Relaxed structures from a DFT study of randomly placed interstitial B atoms in Al3Sc (Pm-3m); 5.8 per 100 lattice sites

They can include metastable forms, forms that only their symmetry keeps from distorting, and reference structures, such as a clean host or a free molecule. Many lattices were held, and may come from another functional. Learned potentials proposed many of the starting structures, and made any amorphous part.

A periodic cell (156 Al, 12 B and 52 Sc atoms), relaxed in PBEsol with the lattice free:
220
Lattice="0.0028 8.252 -12.4158 0.005 12.3638 8.2677 16.4927 0.0063 0.0005" pbc="T T T"
Sc 4.13 8.241 -12.373
Sc 12.193 8.256 -12.357
B 14.412 8.228 -12.313
Sc 0.179 8.244 -12.245
Sc 8.23 8.208 -12.239
Al 2.148 8.251 -10.26
Al 6.145 8.251 -10.294
Al 4.15 10.325 -10.323
Al 8.204 10.331 -10.278
Al 0.09 10.357 -10.252
Al 10.277 8.246 -10.224
Al 14.418 8.268 -10.219
Al 12.293 10.281 -10.238
Al 6.158 6.183 -8.263
Al 14.446 6.181 -8.263
Sc 0.052 8.261 -8.265
Sc 4.142 8.258 -8.274
Sc 8.193 8.252 -8.255
Al 2.097 10.338 -8.264
Al 6.165 10.331 -8.27
Al 14.457 10.346 -8.282
Sc 0.042 12.44 -8.267
Sc 4.13 12.38 -8.271
Sc 8.213 12.412 -8.259
Sc 12.369 12.379 -8.281
Al 2.125 14.417 -8.276
Al 10.35 14.39 -8.308
Al 2.093 6.185 -8.247
Al 10.289 6.179 -8.237
Sc 12.359 8.256 -8.226
Al 10.276 10.333 -8.218
Al 10.274 4.186 -6.261
Al 0.071 6.178 -6.268
Al 12.391 6.193 -6.295
Al 2.155 8.299 -6.269
Al 14.485 8.299 -6.254
Al 8.179 10.317 -6.255
Al 0.065 10.387 -6.254
Al 6.152 4.152 -6.224
Al 4.101 6.187 -6.222
Al 8.164 6.184 -6.238
Al 10.245 8.249 -6.247
Al 6.114 8.252 -6.249
Al 4.127 10.339 -6.219
Al 12.385 10.351 -6.24
Al 2.088 12.405 -6.206
Al 6.14 12.407 -6.238
Al 10.334 12.377 -6.242
Al 14.448 12.375 -6.229
Al 0.007 14.414 -6.166
Al 4.152 14.434 -6.209
Al 8.248 14.394 -6.213
Al 12.353 14.42 -6.211
Al 2.124 16.475 -6.188
Al 6.157 16.496 -6.191
B 8.248 16.466 -6.184
Al 10.339 16.476 -6.193
Al 14.382 16.499 -6.195
Sc 12.4 4.187 -4.322
Sc 8.224 12.354 -4.283
Sc 8.193 4.145 -4.171
B 0.126 6.153 -4.18
Al 2.192 6.156 -4.153
Al 10.23 6.162 -4.186
Al 14.499 6.189 -4.179
B 10.187 8.248 -4.157
Sc 12.377 8.223 -4.167
Al 10.294 10.332 -4.19
Al 6.105 10.356 -4.182
Sc 16.487 3.945 -4.148
Sc 4.146 4.121 -4.147
Al 6.11 6.163 -4.143
Sc 4.131 8.27 -4.147
Sc 7.984 8.265 -4.15
B 14.551 8.319 -4.147
Sc 0.275 8.4 -4.144
Al 2.17 10.41 -4.137
Al 14.462 10.397 -4.149
Sc 0.033 12.374 -4.129
Sc 4.137 12.414 -4.145
Sc 12.373 12.368 -4.146
Al 2.082 14.441 -4.132
Al 6.157 14.439 -4.134
Al 10.335 14.407 -4.135
Al 14.438 14.437 -4.132
Sc 0.017 16.5 -4.148
Sc 4.142 16.478 -4.119
Sc 12.363 16.484 -4.116
Al 2.144 18.5 -4.123
Al 6.143 18.547 -4.061
Al 14.411 18.508 -4.117
Sc 8.237 16.487 -3.973
Al 10.308 18.508 -4.042
Al 12.271 2.015 -2.105
Al 4.162 2.071 -2.06
Al 14.413 4.033 -2.054
Al 2.143 4.071 -2.091
Al 6.169 4.108 -2.06
B 12.281 4.077 -2.102
Al 10.198 4.152 -2.078
Al 0.103 6.173 -2.081
Al 4.116 6.19 -2.064
Al 8.18 6.178 -2.069
Al 12.343 6.164 -2.059
Al 10.25 8.246 -2.06
Al 14.485 8.245 -2.053
Al 4.156 10.33 -2.072
Al 12.348 10.311 -2.069
Al 10.333 12.339 -2.07
Al 2.093 12.398 -2.072
Al 6.148 12.385 -2.072
B 8.239 12.361 -2.059
Al 14.439 12.355 -2.072
Al 0.008 14.434 -2.092
Al 4.143 14.449 -2.071
Al 12.364 14.431 -2.077
Al 2.077 16.481 -2.072
Al 14.443 16.516 -2.064
Al 4.128 18.545 -2.054
Al 0.096 2.075 -2.043
Al 8.231 2.163 -2.044
Al 2.158 8.292 -2.017
Al 6.109 8.268 -2.037
Al 8.189 10.284 -2.041
Al 0.072 10.361 -2.02
Al 8.244 14.433 -2.038
Al 6.141 16.468 -2.034
Al 10.348 16.456 -2.028
Al 0.05 18.509 -2.014
Al 8.232 18.54 -1.987
Al 12.348 18.543 -2.017
Al 14.437 14.431 -0.052
Al 6.163 2.069 0.047
Sc 0.199 4.107 0.004
Sc 4.134 4.135 0.009
Sc 8.212 4.122 0.032
Al 2.134 6.206 -0.021
Al 6.165 6.175 -0.012
Al 10.24 6.202 -0.023
Al 14.458 6.203 -0.031
Sc 0.046 8.222 -0.037
Sc 4.132 8.248 -0.001
Sc 8.211 8.238 -0.019
Sc 12.373 8.214 -0.049
Al 2.091 10.318 0.012
Al 6.154 10.301 0.04
Al 10.33 10.295 0.004
Al 14.442 10.293 -0.026
Sc 0.016 12.386 -0.012
Sc 4.134 12.383 -0.024
Sc 12.378 12.358 -0.041
Al 2.085 14.44 -0.04
Al 6.15 14.463 0.017
Al 10.343 14.455 0.012
Sc 0.028 16.478 -0.032
Sc 4.119 16.501 -0.014
Sc 8.223 16.488 -0.029
Sc 12.387 16.489 -0.011
Al 14.436 2.049 0.143
Al 2.178 2.068 0.05
Al 10.197 2.051 0.114
B 14.466 4.118 0.071
Sc 12.208 4.091 0.154
Sc 8.241 12.407 0.159
Al 0.008 14.462 1.942
Al 8.223 6.128 1.999
Al 0.066 6.171 2.035
Al 2.093 8.214 2.041
Al 6.132 8.206 2.01
Al 10.347 8.213 1.981
Al 14.432 8.182 2.021
Al 0.005 10.282 1.972
Al 4.115 10.304 2.028
Al 8.252 10.262 1.961
Al 12.399 10.293 2.014
Al 2.125 12.396 1.988
Al 6.11 12.409 2.033
Al 10.392 12.398 2.02
Al 14.394 12.387 1.988
Al 4.127 14.449 2.035
Al 12.384 14.423 1.999
Al 8.244 14.546 2.02
Al 2.098 16.462 2.035
Al 14.463 16.479 1.972
Al 2.124 4.132 2.109
Al 6.163 4.117 2.081
Al 10.231 4.109 2.144
Al 4.129 6.181 2.062
Al 12.342 6.21 2.094
Al 14.462 4.106 2.158
Sc 8.239 8.077 3.973
B 8.246 10.312 4.019
Sc 0.025 12.538 3.952
Sc 8.237 12.541 3.951
Al 14.37 14.437 4.043
Al 10.333 14.513 4.03
Al 6.129 6.14 4.097
Al 14.398 6.163 4.113
Sc 0.007 8.076 4.15
Sc 4.138 8.233 4.127
Sc 12.362 8.235 4.115
Al 2.109 10.289 4.094
Al 6.147 10.309 4.071
Al 10.347 10.306 4.054
Al 14.388 10.283 4.116
B 16.49 10.289 4.056
Sc 4.141 12.373 4.104
Sc 12.371 12.377 4.117
Al 2.166 14.447 4.091
Al 6.138 14.485 4.1
Al 0.034 10.26 6.199
Al 4.173 10.29 6.216
Al 8.243 10.323 6.158
Al 12.274 10.29 6.208
B 0.063 12.373 6.194
Al 2.166 12.367 6.197
Al 6.134 12.372 6.227
Al 10.302 12.386 6.188
Al 14.415 12.425 6.227
B 8.224 12.452 6.222

A periodic cell (156 Al, 12 B and 52 Sc atoms), relaxed in PBEsol with the lattice free:
220
Lattice="-12.4212 -8.253 -4.1049 -8.2904 4.1314 12.3335 -4.1547 12.4137 -8.2352" pbc="T T T"
Al -14.507 4.148 -10.215
Al -12.347 6.158 -10.217
Al -6.253 10.295 -8.274
Al -14.446 -1.957 -8.212
Al -14.503 2.104 -8.225
Sc -16.59 4.143 -8.213
Sc -12.416 4.143 -8.193
Al -14.507 6.16 -8.215
Al -10.311 6.17 -8.191
Sc -12.273 8.25 -8.232
Sc -8.29 8.253 -8.216
Al -12.372 -2.02 -6.165
Al -10.35 0 -6.177
Al -14.488 0.063 -6.157
Al -16.571 2.102 -6.157
Al -12.425 2.102 -6.162
Al -18.664 4.135 -6.167
Al -10.342 4.144 -6.16
Al -14.501 4.169 -6.152
Al -16.614 6.197 -6.157
Al -8.278 6.226 -6.158
Al -10.312 8.271 -6.153
Al -6.219 8.3 -6.168
Al -8.29 10.345 -6.197
Al -4.19 10.33 -6.154
Al -6.267 12.386 -6.173
Al -12.385 6.192 -6.148
Al -14.49 8.273 -6.136
Sc -12.41 -4.121 -4.111
Al -10.339 -2.053 -4.075
Al -14.444 -2 -4.146
Sc -16.579 0.041 -4.125
Sc -12.386 0.034 -4.133
Sc -8.267 0 -4.133
Al -18.661 2.086 -4.107
Al -14.487 2.09 -4.089
Al -10.325 2.081 -4.141
Al -6.313 2.149 -4.077
Sc -16.579 4.157 -4.12
Sc -12.414 4.156 -4.129
Sc -8.291 4.183 -4.12
Sc -4.128 4.416 -4.102
Al -18.662 6.207 -4.129
Al -14.49 6.214 -4.134
Al -10.349 6.231 -4.125
Al -6.258 6.297 -4.091
Sc -16.576 8.253 -4.139
Sc -12.403 8.285 -4.141
Sc -8.286 8.297 -4.12
Sc -4.143 8.292 -4.104
Al -14.507 10.266 -4.108
Al -10.319 10.309 -4.12
Al -6.231 10.347 -4.12
Sc -8.319 12.396 -4.134
Al -12.51 -6.219 -2.057
Al -10.389 -4.157 -2.056
Al -14.462 -4.124 -2.118
Al -12.435 -2.061 -2.12
Al -16.487 -2.025 -2.111
Al -14.495 0.015 -2.148
Al -10.317 -0.012 -2.106
Al -16.608 2.08 -2.132
Al -12.394 2.093 -2.144
Al -8.31 2.074 -2.054
Al -18.694 4.186 -2.116
Al -14.479 4.197 -2.112
Al -10.345 4.157 -2.137
Al -6.254 4.216 -2.086
Al -1.997 4.191 -2.067
Al -20.697 6.217 -2.084
Al -12.391 6.24 -2.094
Al -16.597 6.251 -2.121
Al -8.33 6.257 -2.076
Al -14.481 8.215 -2.082
Al -18.621 8.276 -2.093
Al -10.356 8.284 -2.069
Al -6.231 8.293 -2.067
Al -16.57 10.207 -2.068
Al -8.291 10.342 -2.069
Al -8.295 14.429 -2.055
Al -8.232 -2.042 -2.032
Al -6.287 0.05 -1.999
Al -4.165 2.128 -2.031
Al -4.111 6.309 -2.034
Al -12.422 10.271 -2.031
Al -10.342 12.365 -2.039
Sc -12.44 0.022 -0.175
Al -14.463 -2.038 -0.067
B -16.656 2.082 -0.052
Al -14.512 2.105 -0.056
Al -2.059 2.086 -0.074
Al -14.51 -6.273 0.011
B -10.357 -4.171 0.016
Sc -16.377 -4.135 -0.024
Sc -12.598 -4.147 0.004
Al -10.338 -2.077 -0.04
Al -6.183 -2.041 -0.01
Sc -16.536 -0.119 0.015
Sc -8.299 -0.022 0.014
Sc -4.135 0.013 -0.028
Sc -0.156 -0.037 -0.017
Al -10.366 2.006 -0.036
Al -18.739 2.076 -0.014
Al -6.249 2.057 0.043
Sc -12.241 4.14 -0.036
Sc -20.7 4.195 -0.013
B -14.464 4.223 -0.016
Sc -8.505 4.165 0.017
B -6.26 4.159 -0.005
Sc -4.009 4.174 -0.049
Sc -16.717 4.319 -0.001
Al -22.795 6.183 0.003
Al -18.682 6.258 -0.004
Al -14.466 6.296 0.002
Al -10.372 6.292 -0.003
Al -6.241 6.263 -0.002
Sc -16.583 8.248 0.009
B -22.805 8.271 0.036
Sc -20.583 8.29 0.02
Sc -12.411 8.277 0.015
Sc -8.305 8.307 -0.024
Al -14.462 10.248 0.014
Al -18.622 10.284 0.039
Al -10.364 10.334 -0.003
Sc -12.44 12.367 -0.012
Sc -8.304 12.382 -0.014
Al -10.345 14.41 -0.03
Al -8.235 -2.112 2.041
Al -10.319 -0.109 2.048
Al -18.691 -0.001 2.024
Al -14.474 0.015 2.042
Al -6.207 0.003 2.038
Al -8.403 2.031 2.037
Al -4.089 2.034 2.011
Al -16.606 2.128 2.037
Al -6.201 4.19 2.042
Al -8.38 6.298 2.025
Al -6.241 8.209 2.024
Al -8.28 10.355 2.035
Al -10.367 12.42 2.037
Al -12.464 14.421 2.038
Al -14.508 -4.151 2.114
Al -16.497 -2.12 2.061
Al -12.454 -2.104 2.074
B -12.394 -0.007 2.056
Al -20.712 2.13 2.055
Al -12.391 2.089 2.101
Al -22.779 4.213 2.066
Al -18.712 4.201 2.097
Al -14.491 4.181 2.079
Al -10.427 4.178 2.103
Al -20.698 6.218 2.093
Al -12.418 6.248 2.093
Al -16.601 6.277 2.113
Al -18.612 8.267 2.115
Al -14.496 8.253 2.085
Al -10.37 8.323 2.059
Al -16.545 10.275 2.106
Al -12.431 10.346 2.062
Al -18.586 12.334 2.066
Al -14.486 12.354 2.083
Sc -16.579 0.028 3.937
Sc -16.6 -4.142 4.116
Al -14.504 -2.125 4.123
Al -18.646 -2.015 4.061
Sc -8.267 -0.191 4.141
Sc -20.708 0.058 4.107
B -8.361 2.026 4.121
Al -6.215 2.035 4.072
Al -18.674 2.124 4.05
Al -14.511 2.098 4.058
Sc -20.72 4.187 4.141
Sc -16.6 4.164 4.066
Sc -12.442 4.163 4.149
B -6.188 4.174 4.094
Sc -8.441 4.296 4.123
Al -18.651 6.228 4.141
Al -14.519 6.244 4.112
Al -6.254 6.261 4.067
Sc -12.448 8.347 4.134
Sc -8.318 8.295 4.089
Al -14.501 10.362 4.124
Al -10.35 10.397 4.105
Sc -12.436 12.421 4.108
Al -10.446 2.056 4.237
Al -10.428 6.318 4.164
Sc -16.557 8.281 4.157
Sc -12.444 -0.066 4.283
Al -16.572 2.1 6.121
Al -14.578 4.125 6.082
Al -12.484 6.312 6.122
Al -10.347 8.367 6.144
Al -12.419 10.437 6.138
Al -18.616 -4.104 6.177
Al -16.554 -2.094 6.161
Al -20.692 -2.021 6.164
Al -14.512 -0.07 6.187
Al -10.329 -0.123 6.198
Al -18.677 0.001 6.178
B -16.592 0.004 6.164
Al -12.531 2.033 6.161
Al -8.275 1.999 6.204
Al -6.171 4.129 6.176
Al -10.406 4.203 6.168
Al -16.556 6.216 6.162
Al -8.338 6.296 6.178
Al -14.514 8.364 6.179
Sc -12.394 -0.254 8.208
Al -10.346 1.998 8.205
B -10.347 4.14 8.231
Sc -8.141 4.122 8.217
Sc -12.611 4.153 8.218
Al -10.367 6.285 8.22
B -12.514 6.36 8.213
Al -18.669 -2.057 8.282
B -12.488 1.941 8.254
Al -14.582 2.018 8.26
Sc -16.579 -0.057 8.398
Al -12.449 2.011 10.342
Al -10.383 4.124 10.294

A periodic cell (156 Al, 12 B and 52 Sc atoms), relaxed in PBEsol with the lattice free:
220
Lattice="-4.133 12.3843 -0.0034 -0.0083 0.0018 -16.5547 -16.4981 -4.1168 -0.0078" pbc="T T T"
Sc -8.253 -0.184 -16.554
Al -18.565 2.121 -16.558
Al -10.337 2.062 -16.553
B -8.202 2.042 -16.548
Al -6.126 1.983 -16.499
Sc -4.309 4.165 -16.54
Al -12.419 -2.051 -14.499
Al -16.46 -2.044 -14.473
Al -10.371 -0.062 -14.486
Al -6.128 -0.088 -14.509
Al -14.405 0.013 -14.456
Al -2.089 0.017 -14.498
Al -12.37 2.033 -14.462
Al -8.308 2.003 -14.49
Al -4.133 2.023 -14.493
Al -16.444 2.07 -14.472
Al -18.535 4.143 -14.483
B -12.512 4.135 -14.458
Al -2.043 4.106 -14.495
Al -14.566 4.154 -14.455
Al -10.396 4.197 -14.544
Al -16.532 6.194 -14.481
Al -12.465 6.244 -14.478
Al -8.269 6.286 -14.535
Al -4.103 6.271 -14.469
Al -14.508 8.238 -14.49
Al -10.361 8.217 -14.542
B -20.632 8.258 -14.504
Al -18.546 8.253 -14.494
Al -6.162 8.304 -14.525
Al -12.406 10.222 -14.503
Al -8.21 10.327 -14.537
Al -4.115 10.291 -14.494
Al -6.169 4.212 -14.446
Sc -8.266 8.259 -12.553
Al -10.306 10.297 -12.474
Al -10.371 -2.108 -12.422
Al -14.431 -2.037 -12.366
Sc -8.262 -0.177 -12.418
Sc -16.519 -0.021 -12.431
Sc -12.396 -0.021 -12.4
Sc -4.104 -0.031 -12.422
Al -14.447 2.046 -12.372
Al -10.383 2.007 -12.423
B -8.29 2.048 -12.429
Al -6.154 2.025 -12.448
Al -2.05 2.014 -12.385
Al -18.52 2.113 -12.441
Sc -16.516 4.14 -12.378
Sc -3.961 4.12 -12.406
B -6.181 4.168 -12.375
Sc -8.442 4.311 -12.435
Al -18.551 6.206 -12.392
Al -14.485 6.222 -12.382
Al -10.399 6.294 -12.437
Al -6.161 6.264 -12.416
Sc -16.541 8.285 -12.414
Sc -12.415 8.278 -12.42
Sc -4.116 8.29 -12.402
Al -6.183 10.315 -12.419
Sc -12.358 4.146 -12.25
Sc -20.612 8.27 -12.27
Al -6.155 -0.064 -10.361
Al -10.384 -0.036 -10.362
Al -16.518 2.027 -10.383
Al -14.452 4.137 -10.355
Al -18.6 4.178 -10.389
Al -16.509 6.246 -10.38
Al -4.108 6.207 -10.357
Al -12.394 -2.059 -10.32
Al -16.482 -2.038 -10.309
Al -14.445 -0.003 -10.335
Al -2.072 -0.036 -10.298
Al -12.381 2.033 -10.31
Al -4.099 1.979 -10.347
Al -8.306 2.113 -10.344
Al -6.185 4.146 -10.302
Al -2.01 4.077 -10.335
Al -10.347 4.215 -10.262
Al -12.366 6.238 -10.309
Al -8.266 6.22 -10.288
Al -18.539 8.293 -10.307
Al -14.448 8.263 -10.343
Al -10.362 8.271 -10.334
B -8.276 8.299 -10.315
Al -6.182 8.284 -10.343
Al -12.367 10.269 -10.347
Al -4.166 10.342 -10.329
Al -8.257 10.373 -10.321
Sc -16.533 4.148 -8.458
Sc -8.282 0.007 -8.445
Al -6.198 2.034 -8.378
Al -10.324 -2.083 -8.295
Sc -16.508 -0.002 -8.275
Sc -12.383 -0.002 -8.255
Al -18.536 2.042 -8.316
Al -2.026 2.012 -8.261
Al -14.453 2.055 -8.32
Al -10.365 2.094 -8.322
Sc -4.09 3.948 -8.273
Sc -12.41 4.149 -8.297
Sc -8.26 4.135 -8.268
Al -14.429 6.226 -8.325
B -4.12 6.177 -8.259
Al -18.565 6.255 -8.32
Sc -20.623 8.266 -8.283
Sc -16.5 8.252 -8.272
Sc -12.374 8.281 -8.264
Sc -4.136 8.408 -8.257
Al -10.319 10.329 -8.267
Al -14.443 -2.055 -8.234
Sc -4.14 0.012 -8.247
Al -10.334 6.203 -8.2
Al -6.201 6.178 -8.248
Al -6.207 10.384 -8.211
Sc -8.223 8.265 -8.085
Al -16.506 6.19 -6.264
Al -12.358 -2.084 -6.243
Al -16.472 -2.044 -6.214
B -8.237 0.013 -6.214
Al -6.154 0.003 -6.191
Al -2.068 0.009 -6.19
Al -14.445 0.073 -6.234
Al -10.328 0.054 -6.239
Al -16.534 2.024 -6.22
Al -4.143 2.028 -6.172
Al -12.394 2.123 -6.248
Al -8.265 2.101 -6.204
B -16.496 4.102 -6.235
Al -14.414 4.14 -6.228
Al -10.348 4.13 -6.195
Al -6.188 4.052 -6.212
Al -2.042 4.098 -6.173
Al -18.584 4.172 -6.2
Al -12.399 6.222 -6.21
Al -8.235 6.157 -6.165
Al -4.074 6.188 -6.169
Al -18.597 8.221 -6.23
Al -14.439 8.223 -6.237
Al -10.339 8.297 -6.176
Al -6.15 8.305 -6.151
Al -12.418 10.302 -6.218
Al -8.284 10.354 -6.168
Al -4.128 10.372 -6.175
Al -14.478 -2.05 -4.177
Sc -12.363 0.16 -4.192
Sc -4.116 4.115 -4.16
Al -6.177 6.207 -4.185
Sc -16.511 8.089 -4.177
Sc -12.404 8.28 -4.161
Sc -8.258 8.27 -4.193
Sc -4.106 8.261 -4.151
B -12.4 -2.067 -4.148
Al -10.311 -2.083 -4.117
Sc -16.486 0.026 -4.146
Sc -4.128 0.001 -4.129
Sc -0.004 0.005 -4.129
Al -14.462 2.096 -4.131
Al -10.311 2.123 -4.07
Al -6.159 2.067 -4.089
Al -2.049 2.06 -4.121
Sc -12.403 4.134 -4.144
Sc -8.224 4.135 -4.142
Al -18.619 6.196 -4.13
Al -14.413 6.191 -4.138
Al -10.328 6.22 -4.145
Al -2.07 6.178 -4.093
Al -10.322 10.311 -4.104
Al -6.193 10.329 -4.145
Sc -8.272 0.003 -3.981
Sc -16.545 4.172 -4.016
Al -10.304 4.2 -2.178
Al -6.146 4.178 -2.155
Al -12.377 -2.061 -2.056
Al -16.435 -2.037 -2.136
Al -6.146 -0.05 -2.056
Al -14.416 0.043 -2.109
Al -2.081 0.023 -2.126
Al -4.174 2.049 -2.089
Al -16.476 2.058 -2.073
Al -12.402 2.07 -2.107
Al -8.207 2.103 -2.079
Al -18.596 4.102 -2.056
Al -14.484 4.145 -2.12
Al -2.06 4.128 -2.116
Al -4.151 6.218 -2.112
Al -12.413 6.255 -2.143
Al -8.212 6.272 -2.147
Al -18.553 8.227 -2.115
Al -14.459 8.231 -2.079
Al -10.322 8.246 -2.11
Al -6.185 8.279 -2.116
Al -12.422 10.253 -2.068
Al -8.247 10.307 -2.102
Al -4.136 10.299 -2.115
Al -10.357 0.032 -2.044
Al -16.525 6.201 -2.03
Sc -16.492 -4.107 -0.175
Al -14.391 -2.079 -0.083
Al -2.098 2.055 -0.053
Sc -12.532 4.178 -0.143
B -10.301 4.199 -0.109
Al -10.324 6.287 -0.075
Al -6.183 10.323 -0.072
Al -10.361 -2.095 -0.028
Sc -16.338 -0.036 -0.008
Sc -12.402 0.023 -0.016
Sc -4.089 -0.028 -0.037
Al -14.45 2.057 -0.038
Sc -16.484 4.123 -0.027
B -2.068 4.15 -0.029
Sc -8.053 4.294 -0.026
Al -18.548 6.168 -0.032
Al -14.521 6.254 -0.027
Al -6.147 6.335 -0.015
Sc -16.542 8.26 -0.012
Sc -12.428 8.251 -0.026
Sc -8.228 8.272 -0.027
Sc -4.11 8.289 -0.023
Al -10.287 10.248 -0.019
